{"compound": "ScMg2 intermetallic", "space_group": "I41/amd, no. 141", "method": "PET-OMat-S (machine-learned potential)", "ΔEf [eV/atom]": 0.0}
{"compound": "aluminum nitride (AlN)", "space_group": "F-43m, no. 216", "method": "PBEsol", "mean electronic dielectric constant ε∞": 4.637, "mean long-wavelength refractive index": 2.153, "optical anisotropy Δn (ne − no)": 0.000, "experiment": "electronic permittivity = 4.2 (zinc blende); AlN (P63mc): refractive index = 2.1"}
{"compound": "GeSe", "system": "atomically thin sheet, ε_biax = +3% in plane", "method": "r²SCAN", "ionisation energy [eV]": 5.1}
{"compound": "Li8GeO6", "space_group": "P63cm, no. 185", "method": "rigid-ion Morse (force field)", "bulk elastic modulus [GPa]": 106}
{"compound": "Ta3Al5 intermetallic", "space_group": "Pmmm, no. 47", "method": "PBEsol", "calculated band gap Eg [eV]": 0.0}
{"compound": "ordered AlTe0.5Se0.25S0.25", "space_group": "Pm, no. 6", "system": "biaxial ε∥ = +0.5%, (100) plane", "method": "PET-OMat-S (machine-learned potential)", "mean atomic volume [Å^3/atom]": 29}
{"compound": "scandium chromium hydride (ScCrH2)", "space_group": "Pmmm, no. 47", "method": "MACE-MPA-0 (machine-learned potential)", "remark": "without LO-TO splitting", "highest Γ-point phonon frequency [1/cm]": 1356}
{"compound": "CdNi2O4", "space_group": "Fd-3m", "system": "+1.5% biaxial strain in the (110) plane", "method": "LDA", "magnetic moment per atom [Bohr magnetons per atom]": 0.3}
{"compound": "Nb3WSe7Te", "space_group": "P3m1, no. 156", "method": "PBE+D3(BJ)", "ΔEf [eV/atom]": -0.7}
{"compound": "ordered PtSi0.25Ge0.75", "space_group": "Pm, no. 6", "method": "r²SCAN", "remark": "doubtful: it includes the strain energy of another functional's geometry", "ΔEf [eV/atom]": -0.5}
{"compound": "Hg2O", "space_group": "Pn-3m", "method": "PBE", "theoretical density [g cm⁻³]": 9.367, "nearest-neighbor distance averaged over all atoms [angstrom]": 2.290, "a [angstrom]": 5.288, "average distance from the Hg site to its 2 nearest neighbors [angstrom]": 2.290}
{"compound": "La2Pb intermetallic", "space_group": "P63/mmc, no. 194", "method": "PET-OMat-S (machine-learned potential)", "remark": "without LO-TO splitting", "highest Γ-point phonon frequency [1/cm]": 112}